* Si(100)-(2×1):H with one H bonded to each Si of every dimer, band of the rock of CH3 bonded to O (4 modes per cell) at the reacting site after the step Si-H* + Si(nPr)(OMe)3 → Si-Si(nPr)(OMe)2* + MeOH, supercell cross-section 1.2 nm²: r2SCAN+rVV10 (remark: the product may have lower forms) lowest harmonic frequency in the band 1165 cm⁻¹, ν̃_harm of the band's highest-wavenumber component 1196 cm⁻¹
* α-cristobalite SiO2(101) slab bearing 4.9 single silanols (≡Si-OH) per square nanometer of surface, band of the bend of CH bonded to two C and Hf (the 5th highest in wavenumber of 5 such; 3 modes per cell) at the reacting site before the step O-Hf(C5H5)(NMe2)2* → O-HfH(C5H5)(NMe2)* + MeN=CH2 (earlier: HfCp(NMe2)3 binds at O-H and loses NMe2 as HNMe2), supercell cross-section 1.6 nm²: r2SCAN+rVV10 (remark: such values missed their lab check in r2SCAN+rVV10) lowest harmonic frequency in the band 807 cm⁻¹, ν̃_harm of the band's highest-wavenumber component 827 cm⁻¹